DFT results

compound  symmetry  case  theory  remark  result
(110)-oriented Zn<sub>3</sub>PtCa surface  Cmcm, No. 63  10.3 Å thick film  r²SCAN  -  mean distance to the nearest neighbour 2.582 Å; distance between the film's outermost nuclei 8.284 Å; shortest distance between two atoms 2.450 Å
AlTlAg<sub>2</sub>S<sub>4</sub>  I-4, No. 82  silicon substitutional on aluminum, 1 out of 4  LDA  doubtful: it includes the strain energy of another functional's geometry  substitution energy 1.59 eV
Al<sub>3</sub>As<sub>2</sub>Sb  Pmn2<sub>1</sub>, No. 31  -  r²SCAN  -  lattice constant a 4.133 Å; lattice constant b 12.44 Å; lattice constant c 5.818 Å
ZrTa3Ga2  Fmm2  (110) surface, 8.9 Å film  BEEF-vdW  -  calculated band gap 0.00 eV
Sn<sub>2</sub>In<sub>3</sub>PtSr<sub>3</sub>  P31m, No. 157  neutral vacant indium site, 27 atoms/cell  r²SCAN  -  mean outward shift of the defect site's first shell of neighbours 0.065 Å; largest shift of a host atom 0.282 Å
BeGeN<sub>2</sub>  -  (110)-oriented film, roughly 7 angstroms thick, using the ordered phase's crystallographic axes  HISS+SOC  -  electron affinity 3.42 eV
Ag2HPS4  P1  Si substituting for P, 1 in 4  HSE06  -  calculated widest gap near the Fermi level 2.844 eV; calculated gap between filled and empty levels 0.000 eV
CaPtGa2  Cmcm  (010) surface, 10.1 Å film  r²SCAN  -  mean distance to the nearest neighbour 2.674 Å; distance between the film's outermost nuclei 8.589 Å; shortest distance between two atoms 2.564 Å